{"formula": "Al(dmap)Cl2 adsorbed on Al-terminated NiAl(100)", "case": "dmap: 1-dimethylamino-2-propoxide", "xc": "rev-vdW-DF2", "intra-adsorbate Al–N bond length [angstrom]": 2.06, "length of the longest C-N bond within the adsorbed species [angstrom]": 1.49, "length of the longest Al-Cl bond within the adsorbed species [angstrom]": 2.46}